Within HSE06, Cd₂SeS in P3m1, trigonal (superlattice with 1/1 periodicity) is found to have a calculated band gap of 1.75 eV. WFePt₂ in P4/mmm, tetragonal was studied in HSE06 (remark: doubtful: it includes the strain energy of another functional's geometry), where its formation energy equals -0.39 eV/atom. Within PET-OMAD-S (machine-learned potential), RbScSe₂ in R3m, rhombohedral is found to have a volume of 26.7 Å³/atom. Within PBEsol+DMFT, MgCoNiIn in F4̄3m, cubic is found to have a largest lasting moment of a d shell in the paramagnet of 0.428 μB, a largest instantaneous moment of a d shell of 1.395 μB and a mass enhancement of the quasiparticles of 1.694.